formula, symmetry, system, functional, remark, surface energy σ [J/m^2]
orthorhombic GaZr(1 3 1), "Cmcm, #63", -, r²SCAN, -, 1.96
cubic Mo3NZn2(2 1 1), "P4_132, #213", -, r²SCAN, -, 2.27
monoclinic Fe3Ga3Mn2(1 1 0), "C2/m, #12", -, r²SCAN, -, 1.45
tetragonal Al2LaPt2(1 0 4), "P4/nmm, #129", -, r²SCAN, -, 1.36
hexagonal BGe3Nb5(11-22), "P6_3/mcm, #193", -, r²SCAN, -, 2.15
Ba4Sb2O, I4mm, (101) surface, r²SCAN, -, 0.52
tetragonal Cu6Si2Zr(1 0 3), "P4/mmm, #123", -, RPBE, -, 1.24
orthorhombic Cd4Se3Te(0 1 0), "Pmm2, #25", -, r2SCAN+rVV10, -, 0.43
orthorhombic P2SSc3(1 0 5), "Immm, #71", -, PBEsol, -, 1.04
monoclinic C4Ti2V3(3 1 -2), "C2/m, #12", -, r²SCAN, -, 1.81
monoclinic In3Rh7(1 0 0), "P2_1/m, #11", -, r²SCAN, -, 1.54
Ta2N3, P21/m, (013) surface, r²SCAN, -, 1.67
hexagonal PRbZn(11-22), "P6_3/mmc, #194", -, r²SCAN, -, 0.45
monoclinic Cu8Ge4Mg4STe15(5 1 -1), "Cm, #8", -, r²SCAN, -, 0.39
orthorhombic Ge3Y(0 1 0), "Cmcm, #63", -, r²SCAN, -, 0.94
HgGa4Sb4Te, Cm, (11-4) surface, r2SCAN+rVV10, -, 0.58
cubic InPdSc2(3 1 1), "Fm-3m, #225", -, r²SCAN, -, 1.32
SrNi2(AsO4)2, R-3, (0001) surface, r2SCAN+U, perhaps lowered by a distortion, 1.25
Ga2SeS5, P1, (1-21) surface, r2SCAN+rVV10, -, 0.26
LiMgPdSn-type AlCoFeTi(2 1 0), -, ISPIN = 1, r²SCAN, -, 3.27
orthorhombic Al2PdZr(0 2 1), "Cmcm, #63", -, r²SCAN, -, 1.72
monoclinic O5STi(0 1 1), "C2/c, #15", -, r²SCAN, -, 0.63
orthorhombic NaS3Sn2(1 0 1), "Immm, #71", -, RPBE, perhaps lowered by a distortion, 0.07
tetragonal Al2CuLiTe4(1 1 0), "I-4, #82", -, r²SCAN, -, 0.39
orthorhombic La2O4Zn(1 0 0), "Cmce, #64", -, r2SCAN+rVV10, may be polar, 2.18
tetragonal P2S8Zn3(2 1 1), "I-4m2, #119", -, r²SCAN, -, 0.22
Lu3Ni2Ga4, Pnma, "(001) surface, no spin", r²SCAN, -, 1.46
orthorhombic Ge3SiTi2(1 0 2), "Pmma, #51", -, r²SCAN, -, 1.26
trigonal Ga2Mn2Si(01-11), "P-3m1, #164", -, r²SCAN, -, 1.19
monoclinic GeLaSe3(0 1 1), "P2_1/c, #14", -, r²SCAN, -, 0.37
monoclinic N3Sr2Ta(0 1 0), "C2/c, #15", -, r2SCAN+rVV10, -, 0.90
arsenopyrite-type AsFeSe(1 1 -1), -, ISPIN = 1, r²SCAN, -, 1.22